DFT results

substitutional V on the Cu site in amorphous Cu₅₀Zr₅₀, sample mean, one value per site
functional: r²SCAN
remark: a learned potential made the glass
local moment on the V atom: 1.80 μB
d_min(V–X), X = any neighbouring atom: 2.56 Å